Simulation summary

An inhibitor layer of acetic acid (bound by AcOH + OH* → C2H3O2* + H2O) on amorphous SiO2 with a methylated surface, used as a model of SiOCH, having 2.8 Si-CH3 and 1.4 OH per square nanometer (1.45 nm² cell) was studied in ωB97M-V//r²SCAN+rVV10 (remark: r2SCAN+rVV10 missed its lab check on layers' densities and losses; another form might fill its gaps; one patch of a glass that a learned potential made; the slab may have a lower form), where its saturated surface coverage, with filling stopped when sites run out or the energy gain per further molecule is more than 0.6 eV below that of the first equals 0.7 molecules per nm².
Within DFT (r2SCAN), a peroxide defect formed by hole self-trapping (charge state +2) in a-InGaZnO4 (cooling rate 270 K/ps) (on atoms within a few Å of an O site at the top of the valence band, originally bonded to Zn at 1.95 Å, In at 2.10 Å, Ga at 2.12 Å, Ga at 2.13 Å, Fermi level at the conduction band minimum, against the perfect film) (remark: a learned potential made the glass; not checked against measurements, and a related check on crystals missed; one site in one model; includes a lasting rearrangement of the glass; the holes would rather be in the valence band) is found to have an E_f (q = +2) of 2.88 eV.
the reaction Co(CO)(g) + e⁻ → Co⁻(g) + CO⁺(g) + e⁻ was studied in PBE0-D3(BJ)//ωB97X-D3(BJ) (remark: not checked against measurements), where its 0 K thermochemical threshold energy equals 14.19 eV.
A Ti(Hf) center in hafnon (hafnium(IV) silicate) (in its lowest form at each charge) was studied in DFT (r2SCAN) (remark: not checked against measurements), where its (-/2-) charge transition level above the VBM equals 5.57 eV, its pressure coefficient of the (-1/-2) charge transition level with respect to the valence band edge equals 42 meV/GPa and its linear pressure coefficient of E_CBM − ε(-1/-2) equals -17 meV/GPa.
Within PBEsol (partly with r²SCAN force constants) + T-matrix and Boltzmann transport, a Cr(Si) center in zinc-blende carborundum (neutral, 2 unpaired electrons, 1e20 defects/cm³) (remark: the same calculation in r2SCAN missed its lab check; leaves out scattering by the defect's spin or reorientation; may not be converged in the phonon mesh; from a small supercell, whose images affect the defect strongly) is found to have a lattice contribution to the thermal conductivity at 200 K of 411 W/m·K, a lattice contribution to the thermal conductivity at 400 K of 196 W/m·K and a lattice contribution to the thermal conductivity at 600 K of 134 W/m·K.
Within r²SCAN+rVV10, wurtzite AlN alloyed with Mg and Ta at 25% and 12.5% of the cation sites, respectively ((0001) film at -1% biaxial strain, one quasi-random Al30Mg12Ta6N48 cell) (remark: the same calculation in HSE06 missed its lab check) is found to have a calculated band gap (counting any defect levels) of 1.9 eV.
Within r²SCAN+rVV10, the reaction nPrCOOH → C4H7O* + O* + H* (in which further bonds part too; nPrCOOH = butanoic acid) on bare Mo(110) slab (1.12 nm² cell) (remark: this method missed its lab check on barriers) is found to have a transition-state energy relative to the adsorbed state of 0.48 eV and an E_TS relative to the separated reactants of -1.58 eV.
CHCHCH adsorbed on Si-terminated hexagonal MoSi2(10-11) was studied in rev-vdW-DF2, where its shortest C-Si distance (adsorbate C, surface Si) equals 1.86 Å, its shortest C-Mo distance (adsorbate C, surface Mo) equals 2.38 Å, its length of the longest C-H bond within the adsorbed species equals 1.10 Å and its longest C–C bond in the adsorbed species equals 1.44 Å.